First-principles data

| Formula | Space group | Theory | Remark | Result |
|---|---|---|---|---|
| orthorhombic Y₂Pt₂Si₃ | Cmcm | r2SCAN meta-GGA | metallic, and in good metals electrons carry most of the heat | B/G ratio 1.71; P-wave velocity V_P 5.40 km s⁻¹; transverse sound velocity 3.09 km s⁻¹; mean acoustic wave velocity 3.44 km s⁻¹; Debye temperature (Θ_D) 391 K; minimum phonon thermal conductivity 0.94 W m⁻¹ K⁻¹ |
| hexagonal Rh₃Sn | P6₃/mmc | r2SCAN meta-GGA | - | spectral width of the hyperbolic regime 0.00 eV; average imaginary part of the interband relative permittivity (800–2500 nm) 50 |
| tetragonal ordered YPt₂Ge₁.₅Si₀.₅ | P-4m2 | r2SCAN meta-GGA | - | mean atoms-in-molecules (AIM) charge on Y 1.82 e; mean atoms-in-molecules (AIM) charge on Pt -1.36 e; mean atoms-in-molecules (AIM) charge on Ge 0.31 e; mean atoms-in-molecules (AIM) charge on Si 0.90 e |
| orthorhombic Ca₃Cu₆Sn₅ | Immm | r2SCAN meta-GGA | - | NN Cu–Sn separation 2.61 angstrom; NN Cu–Cu separation 2.64 angstrom; NN Ca–Cu separation 3.13 angstrom |